Zn2VSe2S2 (P-4, no. 81) (2/2 SL) was studied in GGA-PBEsol, where its volume equals 21.7 Å³ per atom.
CoCu2 (Cmcm, no. 63) was studied in MACE-MPA-0 (machine-learned potential), where its volume equals 11.6 Å³ per atom.
TaRhCuPt3 (R3m) was studied in HSE, where its volume equals 15.2 Å³ per atom.
Within r²SCAN, UCuSn (P6_3/mmc, no. 194) is found to have a volume of 20.2 Å³ per atom.